Computed values

crystal & case & functional & remark & result \\
\hline
amorphous SiO2 with 4.1 OH per nm² & reaction O-H* + SiMe3(OMe) → O-SiMe3* + MeOH (first ligand exchange), 1.45 nm² cell & HSE06-D3(BJ)//r2SCAN+rVV10 & r2SCAN+rVV10 missed its lab check on barriers; one patch of a glass that a learned potential made & E$_{a}$ from the adsorbed state 1.54 eV; transition state energy with respect to the isolated reactants 0.41 eV; backward barrier from the adsorbed products 1.31 eV; overall activation energy, largest rise from any state to a later one, with desorption included 1.54 eV \\
slab of Si(111) whose top-layer atoms are each capped with one H & etch step (*Si)SiI3 + HF(g) + H2O(g) → *SiH + H2O(g) + SiI3F(g) (HF breaking the last Si-Si back bond, with H2O as the proton's relay), supercell cross-section 1.15 nm² & HSE06-D3(BJ)//r2SCAN+rVV10 & r2SCAN+rVV10 missed its lab check on barriers; the saddle covers only part of the step & E$_{a}$ (from the adsorbed state) 2.22 eV; barrier height relative to the separated reactants 1.44 eV; backward barrier from the surface-bound products 2.46 eV \\